| crystal | system | method | computed lowest direct band-gap energy E_dir [eV] | experimental value |
|---|---|---|---|---|
| rock salt silver chloride | +1.5% uniaxial strain along [001] | r2SCAN+D4 | 3.613 | unstrained AgCl (Fm-3m): smallest direct gap = 5.15 eV (single crystal, direct transition at zone centre) |